Calculated properties

## O vacancy plus 2 H near the a-SiO2/a-InGaZnO4 heterointerface, model 2, 0.5 Å from interface 2 on the amorphous InGaZnO4 side
HSE06 results
remark: one site in one model; the defect moves or rebonds away from this site; a lower structure may be missing; the passivant doesn't stay bonded at the defect; a nearby site is lower; a lower state of another sort isn't counted; includes a wider rearrangement of the stack; an unsure charge correction; not checked against measurements
E_bind (>0 if bound) with respect to 2 separate H_i at 5.0 Å inside a-SiO2, EF at the a-InGaZnO4 valence-band maximum: 0.66 eV